With LAK, we obtain for a neutral missing Se atom (VSe) (4-fold site) in lacunar spinel GaTa4Se8 (supercell of 26 atoms) (remark: doubtful) an electronic density of states near the Fermi level (within about 0.4 eV) of 0.297 states/eV per atom.
With DFT-PBE, we obtain for Bi on the Nb site (BiNb) in trigonal TaNbW2C4 in #156 (1 of 4 replaced) an electronic density of states near the Fermi level (within about 0.4 eV) of 0.359 states/eV per atom.
With PBE+D3(BJ), we obtain for hexagonal NbMoS2Se2 in #187 an electronic density of states near the Fermi level (within about 0.4 eV) of 0.398 states/eV per atom.
Calculations on orthorhombic TiRuO4 in #65 with revTPSS yield an electronic density of states near the Fermi level (within about 0.4 eV) of 0.497 states/eV per atom, a spin polarisation near the Fermi level of -46.16 % and a largest atomic spin magnetic moment of 1.172 μ_B.
With DFT-r2SCAN, we obtain for neutral antisite Hf on the Ta sublattice (HfTa) in tetragonal HfTa2C3 in #139 (supercell of 30 atoms) an electronic density of states near the Fermi level (within about 0.4 eV) of 0.263 states/eV per atom.
Calculations on neutral antisite Ni on the Pd sublattice (NiPd) in trigonal PdNiSi in #157 (supercell of 27 atoms) with DFT-r2SCAN yield an electronic density of states near the Fermi level (within about 0.4 eV) of 0.223 states/eV per atom.
With DFT-PBEsol, we obtain for L12 NbZn3 in #221 an electronic density of states near the Fermi level (within about 0.4 eV) of 0.355 states/eV per atom.
Calculations on Zn on the Al site (ZnAl) (10-fold site) in rhombohedral RuCuAl4 in #166 (25% Zn doping) with DFT-r2SCAN yield an electronic density of states near the Fermi level (within about 0.4 eV) of 0.419 states/eV per atom.
With DFT-PBE, we obtain for a neutral missing Zr atom (VZr) in rocksalt zirconium carbide in #225 (supercell of 32 atoms) an electronic density of states near the Fermi level (within about 0.4 eV) of 0.270 states/eV per atom.
With r²SCAN+rVV10, we obtain for Se on the S site (SeS) (site 3 of 3) in monoclinic WReS3Te in #11 (1 of 12 replaced) an electronic density of states near the Fermi level (within about 0.4 eV) of 0.356 states/eV per atom.
Calculations on a neutral missing Zr atom (VZr) in α-zirconium monosilicide in #62 (supercell of 32 atoms) with DFT-r2SCAN yield an electronic density of states near the Fermi level (within about 0.4 eV) of 0.378 states/eV per atom.
With DFT (LDA), we obtain for monoclinic Hf2MoWO10 in #8 (remark: doubtful: the average over energy may be far from the value at the Fermi level itself, and can even change the other way) an electronic density of states near the Fermi level (within about 0.4 eV) of 0.024 states/eV per atom.
Calculations on a neutral W vacancy (next to 8 Ge and 2 Si) in WGeSi in Cm (36-atom cell) with DFT-r2SCAN yield an electronic density of states near the Fermi level (within about 0.4 eV) of 0.167 states/eV per atom.
With DFT-PBE, we obtain for Fe on a lattice site (FeAg) in Ag (silver) (6.25% Fe doping) an electronic density of states near the Fermi level (within about 0.4 eV) of 0.451 states/eV per atom, a spin polarisation near the Fermi level of -39.91 %, a total spin moment per cell of 2.887 μ_B and a largest atomic spin magnetic moment of 3.071 μ_B.
Calculations on monoclinic TiNbC2 in #10 with DFT-PBE yield an electronic density of states near the Fermi level (within about 0.4 eV) of 0.309 states/eV per atom.
With DFT-PBEsol, we obtain for a neutral missing Ge atom (VGe) in A15 niobium-germanium in #223 (supercell of 32 atoms) an electronic density of states near the Fermi level (within about 0.4 eV) of 1.126 states/eV per atom.
With DFT (LDA), we obtain for Sb substituting for Se (next to 3 W) in WSnSe4 in P-6m2 (25% Sb) (remark: doubtful: the average over energy may be far from the value at the Fermi level itself, and can even change the other way) an electronic density of states near the Fermi level (within about 0.4 eV) of 0.388 states/eV per atom.
Calculations on a neutral C interstitial in Be in P63/mmc (36-atom cell) with SCAN yield an electronic density of states near the Fermi level (within about 0.4 eV) of 0.128 states/eV per atom.
With DFT (LDA), we obtain for Re2AlB2 in Cmmm an electronic density of states near the Fermi level (within about 0.4 eV) of 0.308 states/eV per atom.
Calculations on Cd on the Al site (CdAl) in trigonal In2AlAsSb2 in #156 (1 of 4 replaced) with DFT-PBE yield an electronic density of states near the Fermi level (within about 0.4 eV) of 0.163 states/eV per atom.
With WC, we obtain for orthorhombic Ta2W2CN3 in #42 an electronic density of states near the Fermi level (within about 0.4 eV) of 0.230 states/eV per atom and an energy of mixing ΔE_mix (reference states: TaWN2 and TaWC2, both in space group Pmm2) of -148.5 meV/atom.
With DFT-PBE, we obtain for trigonal Cd2AsBr in #156 an electronic density of states near the Fermi level (within about 0.4 eV) of 0.122 states/eV per atom.
With DFT-PBE, we obtain for Zn substituting for Mg in MgAg3 in Cmmm (1 in 8) an electronic density of states near the Fermi level (within about 0.4 eV) of 0.281 states/eV per atom.
Calculations on Bi substituting for Ti in rock-salt TiC in Fm-3m (1 in 16) with DFT-r2SCAN yield an electronic density of states near the Fermi level (within about 0.4 eV) of 0.191 states/eV per atom.